Calculations on Y5Ni2In4 (space group Pbam) with r²SCAN yield a states at the Fermi level of 0.61 per eV per atom.

Calculations on Ni9VZn2 (space group P4/mmm) with r²SCAN yield a states at the Fermi level of 0.55 per eV per atom.

With r2SCAN+rVV10, we obtain for Ba4PbTeBr2 (space group P2/m) a states at the Fermi level of 0.22 per eV per atom.

With r²SCAN, we obtain for AgCaCuSi2 (space group I-4m2) a states at the Fermi level of 0.26 per eV per atom.